{"formula": "Bi2 Li5 Na1", "sg": "#156", "xc": "LDA", "C13 [GPa]": 4.88, "C33 [GPa]": 60.93, "C44 [GPa]": 13.89, "Poisson's ratio (Voigt–Reuss–Hill average)": 0.187, "longitudinal sound velocity vl (polycrystalline) [km s⁻¹]": 3.398, "transverse sound velocity vt of the polycrystalline aggregate [km s⁻¹]": 2.108}
{"formula": "InAlP2", "sg": "P-4m2", "xc": "PBE", "directional harmonic mean hole mass ⟨1/mh*⟩⁻¹ [m_0]": 0.244}
{"formula": "O1 Zn1", "case": "at p = 8 GPa", "xc": "PBEsol", "change in cell volume [%]": -4.793}
{"formula": "Ba2 O6 Ru1 Zr1", "sg": "#225", "xc": "WC", "remark": "doubtful: it includes the strain energy of another functional's geometry", "formation enthalpy [eV atom⁻¹]": -2.9}